Computed values

r²SCAN run on Pr2BaTe2F4 [I4/mmm] finished: incompressibility = 72 GPa
r²SCAN+U with independent particles and HSE06's gap, at 589 nm run on manganese iron titanium oxide MnFe2TiO6 [R3], gap: HSE06, wavelength: 589, thickness: 30 finished: refractive index at 589 nm (for photon energies below the direct gap) = 3.03, optical birefringence at λ = 589 nm (provided ħω is below the direct bandgap) = 0.133
r²SCAN run on HfYOF5 [Pmc21] finished: electronic part of the relative permittivity at the r²SCAN level = 2.99
Meep, on r²SCAN run on lanthanum bismuth telluride La3BiTe2 [P-3m1], gap: HSE06, wavelength: 248, period: 100, width: 30, height: 150 finished: wire grid polarizer contrast ratio at 248 nm = 35.3 dB, WGP transmittance at 248 nm = 44 %